DFT results

formula  case  method  remark  Si 2p3/2 core ionization energy (relative to the vacuum level of the surface with no adsorbate, calibrated using one experimental peak) [eV]  Si 2p3/2 relative binding energy (substrate line set to zero) [eV]
Cl/Si(111) (1 ML, one Cl on each top Si)  surface Si atom (bonded to 3 Si, and to O of the adsorbate; 2.8 Å below the adsorbate-free surface's top heavy atom) beside reacted H2O2 (split into H2O (with no bond to the surface) and O (on Si)), coverage 0.87 per nm²  PBEsol ΔSCF on r2SCAN+rVV10 geometries  other products may be lower  105.52  0.38